Computed values

r2SCAN+rVV10 gives ZnAlAsS in R3m (remark: no self-trapped carrier was found) an E_ST (hole) of 0.00 eV. r²SCAN gives Zn3SeS2 in Cc (remark: no self-trapped carrier was found) an E_ST (hole) of 0.00 eV. r2SCAN+rVV10 gives delta-RbPbI3 an E_ST (hole) of 0.187 eV and a single-particle level of the hole polaron measured from the VBM of 1.06 eV. r²SCAN gives K3YF6 in P2_1/c an E_ST (hole) of 2.18 eV, a single-particle level of the hole polaron measured from the VBM of 5.28 eV and a hole polaron migration barrier of 0.244 eV. r2SCAN+rVV10 predicts that Ti3Sn2O10 in P42/mnm has an E_ST (hole) of 0.18 eV and a single-particle level of the hole polaron measured from the VBM of 1.08 eV. r²SCAN predicts that ordered In0.5Al0.5N in Pmc2_1 (remark: no self-trapped carrier was found) has an E_ST (hole) of 0.00 eV. r²SCAN predicts that Zn2SiS4 in I-4 (remark: no self-trapped carrier was found) has an E_ST (hole) of 0.00 eV. r²SCAN predicts that Al4C2SeS in I-4 (remark: no self-trapped carrier was found) has an E_ST (hole) of 0.00 eV. r²SCAN predicts that Zn2SnSiN4 in Pmn2_1 (remark: no self-trapped carrier was found) has an E_ST (hole) of 0.00 eV. r²SCAN predicts that delafossite CuGaO2 (remark: no self-trapped carrier was found) has an E_ST (hole) of 0.00 eV. r²SCAN predicts that BaZnOS in P6_3mc has an E_ST (hole) of 0.26 eV and a single-particle level of the hole polaron measured from the VBM of 0.96 eV. r²SCAN gives Ag2O3 in Fdd2 (remark: no self-trapped carrier was found) an E_ST (hole) of 0.00 eV.